Simulation summary

Formula, System, Method, Remark, "Coverage-induced shift of the transition-state energy from its clean-surface value, both relative to the gas phase [eV]"
WCl5* → WCl4* + Cl* on the Si-terminated tetragonal WSi2(112) surface with 4.8 CH3/nm² preadsorbed, A = 1.24 nm², rev-vdW-DF2, "this method missed its lab check on clean surfaces' barriers; the surface itself rearranges; the layer rearranges into a higher form than its reference, and a lower one may exist; getting through the layer probably has a higher barrier; it binds differently on the clean surface", 2.97